Formula & Case & Method & Remark & Result \\
\hline
gaseous Ru(C6H6) & - & ωB97M-V//ωB97X-V & - & ground-state spin multiplicity 3 \\
gaseous NiCp(OH)⁻ & anion of: (cyclopentadienyl)(hydroxo)nickel & ωB97M-V//ωB97X-D3(BJ) & - & spin multiplicity of the ground state 2 \\
gaseous MoCl4(NEt2)⁻ & anion of: tetrachloro(diethylamido)molybdenum & ωB97M-V//ωB97X-D3(BJ) & - & spin multiplicity of the ground state 3 \\
gaseous Rh(NMe2)⁺ & cation of: (dimethylamido)rhodium & ωB97M-V//ωB97X-D3(BJ) & a ground state's spin is unsure & spin multiplicity of the ground state 4 \\
gaseous Co(OMe)⁺ & cation of: methoxocobalt & ωB97M-V//ωB97X-D3(BJ) & - & spin multiplicity of the ground state 4 \\
gaseous BMe(NMe3) & name: methyl(trimethylamine)boron & ωB97M-V//ωB97X-D3(BJ) & - & spin multiplicity of the ground state 1 \\
gaseous GeH2 & - & ωB97M-V//PBE0-D3(BJ) & - & ground-state spin multiplicity 1 \\
gaseous HfMeCl⁻ & anion of: chloro(methyl)hafnium & ωB97M-V//ωB97X-D3(BJ) & - & spin multiplicity of the ground state 2 \\
gaseous Ti(OMe)2 & name: dimethoxotitanium & ωB97M-V//ωB97X-D3(BJ) & - & spin multiplicity of the ground state 3 \\
gaseous GaMePh⁻ & anion of: methyl(phenyl)gallium & ωB97M-V//ωB97X-D3(BJ) & - & spin multiplicity of the ground state 1 \\
gaseous PtCl(CO)2⁺ & cation of: dicarbonylchloroplatinum & ωB97M-V//ωB97X-D3(BJ) & - & spin multiplicity of the ground state 1 \\
gaseous Ir(acac)(chd) & acac: acetylacetonato, chd: 1,3-cyclohexadiene & ωB97M-V//PBE0-D3(BJ) & - & ground-state spin multiplicity 1 \\